Calculations on gaseous Co(MeCp)2 (name: bis(methylcyclopentadienyl)cobalt) with ωB97X-D3(BJ) yield a zero-point energy of 6.113 eV.
With ωB97X-D3(BJ), we obtain for gaseous TeHCl⁺ (doublet, cation of: chlorohydridotellurium) a zero-point energy of 0.208 eV.
With ωB97X-D3(BJ), we obtain for gaseous Au(CO) (name: carbonylgold) a zero-point energy of 0.164 eV.
With ωB97X-D3(BJ), we obtain for gaseous CaO⁺ (doublet, cation of: calcium monoxide) a zero-point energy of 0.040 eV and a harmonic wavenumber of 643 cm-1.